| Crystal | Symmetry | Case | Theory | Remark | Principal component of A(¹⁷O) with the smallest absolute value [MHz] | Intermediate-magnitude principal value of the ¹⁷O hyperfine tensor [MHz] | ¹⁷O A-tensor eigenvalue of largest magnitude [MHz] | Core contribution to the ¹⁷O Fermi contact term [MHz] |
|---|---|---|---|---|---|---|---|---|
| monoclinic ZrO2 | - | germanium incorporated on the zirconium sublattice neighboring niobium incorporated on the zirconium sublattice (GeZr–NbZr), charge -2, spin 1/2, about C1 symmetry, nucleus: O with 3 Zr at 2.12 to 2.31 Å, 1 Nb at 2.18 Å and 1 O at 2.42 Å, 2.18 Å from the atom with the most spin | HSE06 hybrid DFT | - | 3.01 | 4.89 | -7.05 | 1.44 |
| α-Al2O3 | R-3c | gallium incorporated on the aluminum sublattice neighboring an oxygen self-interstitial (Ga(Al)–O(i)), charge -1, spin 1/2, about C1 symmetry, nucleus: O with 3 Al at 1.81 to 1.96 Å and 1 Ga at 1.91 Å, 3.86 Å from the atom with the most spin | HSE06 hybrid DFT | this charge is never the stable one | -20.2 | -20.2 | -44.3 | 6.12 |